At the r²SCAN level, Al at the Σ11 (113)[1-10] symmetric tilt grain boundary in bcc Mo (substituting on the most compressed Mo site, one solute atom per 0.99 nm²) (remark: this method missed its lab check) shows a segregation energy from a substitutional site in bulk Mo (negative if bound) of -0.47 eV.